DFT results

Within r2SCAN+D3(BJ), β-SiBr4 is found to have a calculated smallest direct gap of 4.753 eV.
MgCdTe2 [I-42d] (+1% uniaxial strain along [001]) was studied in PBE0, where its calculated smallest direct gap equals 3.019 eV.